DFT results

MgRhSb (Pnma) / r2SCAN / average Bader charge of Mg: 1.61 e / average Bader charge of Rh: -1.11 e / average Bader charge of Sb: -0.50 e
BLa$_2$Mg$_2$Rh$_4$ (I4/mmm) / r2SCAN / average Bader charge of La: 1.37 e / average Bader charge of Mg: 1.51 e / average Bader charge of Rh: -1.33 e / average Bader charge of B: -0.44 e